Computed values

praseodymium oxytelluride (101)/gallium arsenide (111)B stack, fit 2; r2SCAN+rVV10 with HSE06 band edges (remark: 4f levels left out); VBO (film − the substrate) -1.34 eV; CBO (film − the substrate) -0.396 eV
palladium(II) selenide (001)/calcium hydride iodide (001) stack, fit 2; r2SCAN+rVV10 with HSE06 band edges; VBO (film − the substrate) 1.46 eV; CBO (film − the substrate) -1.55 eV
magnesium iodide (0001)/monoclinic bismuth vanadate (010) stack; r2SCAN+rVV10 with HSE06 band edges; VBO (film − the substrate) 0.914 eV; CBO (film − the substrate) 1.91 eV
P63mc InN(10-10) on P4/nmm SmSF(001); r2SCAN+rVV10 with HSE06 band edges (remark: 4f levels left out); VBO (film − the substrate) -0.357 eV; CBO (film − the substrate) -1.71 eV